According to DFT (PBE), In3Al2As2Sb3 (Imm2) (-2.25% biaxial strain in the (001) plane) has an E_strained − E_unstrained of 7.099 meV atom⁻¹ and a mean biaxial stress (tension positive) of -1.673 GPa.

According to SevenNet-l3i5 (machine-learned potential), Ba2TiTaO6 (P4/mmm, No. 123) ((001) plane strained biaxially by -3%, remaining dimensions unchanged) has an E_strained − E_unstrained of 34.01 meV atom⁻¹ and a mean biaxial stress (tension positive) of -14.42 GPa.